Calculated properties

| crystal | system | functional | remark | result |
|---|---|---|---|---|
| HNMe2 adsorbed on bare tetragonal SrTiO3(001), TiO2-ended | associative (non-dissociative) adsorption at 0.83 nm⁻² | r²SCAN+rVV10 | the real surface's reconstruction is left out | net Bader charge of the adsorbate 0.10 e; E_vac(after adsorption) − E_vac(before adsorption) -0.69 eV |
| atomic N adsorbed on Ru/Si-terminated CsCl-type RuSi(110) precovered with 14.4 Si per nm² | 0.97 nm² cell | rev-vdW-DF2 | the surface itself rearranges | net Bader charge of the adsorbate -2.23 e; work function shift upon adsorption 0.08 eV; maximum harmonic vibrational wavenumber of the adsorbate 664 cm-1 |
| O2 adsorbed on H-terminated diamond(111) (one H per surface C) | associative (non-dissociative) adsorption at 1.14 nm⁻² | r²SCAN+rVV10 | the gap nearly closes, so it's sensitive to the cell and method | net Bader charge of the adsorbate -0.03 e; E_vac(after adsorption) − E_vac(before adsorption) 0.07 eV; absolute value of the Hirshfeld magnetic moment on the adsorbate 1.97 μ_B |
| HCOO adsorbed on Mo(110) precovered with 2.3 (EtCp) per nm² | 1.75 nm² cell | rev-vdW-DF2 | - | net Bader charge of the adsorbate -1.34 e; work function shift upon adsorption 0.09 eV; maximum harmonic vibrational wavenumber of the adsorbate 2978 cm-1 |